{"compound": "olivine-type Mg2GeSe4", "method": "r2SCAN", "B_0 [GPa]": 48}
{"compound": "CoCu3Al4", "space_group": "P4/mmm", "method": "r2SCAN", "B_0 [GPa]": 147}